Calculated properties

## third transition state in the aqueous oxidation of the Ga-P bond of Ga(OH)2(H2O)-PH2 (a cluster model of GaP) by H2O2 with H3O⁺, 3 further explicit waters, etchant at 1 mol/L, its parts already together, multistep oxidation; at this point: P-O forms, Ga-P breaks, O-O breaks and H transfer
B3LYP-D4/C-PCM results
Ga-P distance (bond to the leaving group): 2.866 Å
magnitude of the imaginary frequency: 566 cm-1